DFT results

According to r2SCAN+rVV10, EuGd2Te4 [P2/m] has a m(Eu) of 6.83 Bohr magnetons.
At the r2SCAN+U level, Ra2YbWO6 [Fm-3m] shows a m(Yb) of 0.49 Bohr magnetons and a m(W) of -0.25 Bohr magnetons.
According to r2SCAN+U, URb2Br4Cl2 [C2/m, #12] has a m(U) of 1.88 Bohr magnetons.
At the DFT (r2SCAN) level, Ag2CoLa5 [Pbam, #55] shows a m(Co) of 0.04 Bohr magnetons.
According to r2SCAN+rVV10, TaInNaCl6 [P-31c, #163] has a m(Ta) of 0.55 Bohr magnetons.
At the DFT (r2SCAN) level, Be2CuCsF8 [R-3, #148] shows a m(Cu) of 1.25 Bohr magnetons.
At the DFT (r2SCAN) level, HfZrNi2Ge4 [P4mm] shows a m(Hf) of 0.04 Bohr magnetons, a m(Zr) of 0.06 Bohr magnetons and a m(Ni) of 0.47 Bohr magnetons.
At the r2SCAN+U level, NiGeAsO6 [P-31c, #163] shows a m(Ni) of 1.82 Bohr magnetons and a m(O) of 0.18 Bohr magnetons.